Simulation summary

TiHfSe₄ (P3̄m1, trigonal), V_Hf×, 24-atom cell, from the pure elements; PBE+D3(BJ); formation energy 6.69 eV